Calculations on TlInCl₂ [P2₁3] (ion: Cl, by: vacancy, directions: 3) with r2SCAN+rVV10 (on a learned potential's structures, which DFT didn't relax again where its forces were small, with any size correction from that potential's own relaxations) yield an activation barrier for chlorine vacancy migration in three dimensions of 0.19 eV.